Calculations on Rh(acac)(CO)2 adsorbed on Rh(111) precovered with 10.2 Si per nm² (1.57 nm² cell, acac: acetylacetonate) with rev-vdW-DF2 yield a minimum adsorbate–surface Rh–Si distance of 2.38 angstrom, a minimum adsorbate–surface O–Si distance of 1.67 angstrom, a longest carbon-carbon bond length in the adsorbate of 1.50 angstrom, a r_max(C–O), adsorbate-internal bonds of 1.34 angstrom, a rhodium–oxygen bond length in the adsorbate of 2.26 angstrom and a r_max(Rh–C), adsorbate-internal bonds of 1.95 angstrom.
With a mean-field microkinetic model on rev-vdW-DF2 (worse than guessing on published processes), we obtain for Ir(Me-amd)(CO)2/SiH3N(CH3)2 thermal ALD of IrSi on Si-terminated IrSi(011) (b < a < c setting) (doses: 10 Pa for 2 s then 100 Pa for 10 s, with 5 s purges, Me-amd: N,N'-dimethylacetamidinate) (remark: this model missed its lab check; growth from the precursor alone may be false; the precursor already loosens a ligand as it lands; the model has no sink for the precursor's carbon, so any that stays limits growth; no growth of IrSi, with solid Si3N4 favoured; that may be false, as this functional puts deposition too far uphill) a net Ir atom uptake per ALD cycle at 100 °C of 0.00 atoms/nm² and a net Si atom uptake per ALD cycle at 100 °C of 0.00 atoms/nm².
With PBEsol, we obtain for wurtzite AlN with Er on 4.17% of the cation sites (stress-free, one quasi-random Al46Er2N48 cell) (remark: not checked against measurements) a lattice parameter a of 3.140 angstrom and a lattice constant c of 5.009 angstrom.
With r2SCAN, we obtain for an O atom (bonded to 3 In and 1 Zn; 3.51 Å from the defect) at an O vacancy (charge 0; the missing O was bonded to 1 In and 3 Zn; nearest metals Zn at 1.6 Å, Zn at 1.7 Å, In at 2.2 Å, Zn at 2.6 Å and Zn at 3.1 Å) in amorphous In-Zn-O with In:Zn = 1:5 (remark: such values missed their lab check; a learned potential made the glass) a C_Q (e²qQ/h) of ¹⁷O of 3.18 MHz and a quadrupolar asymmetry parameter η_Q of 0.43.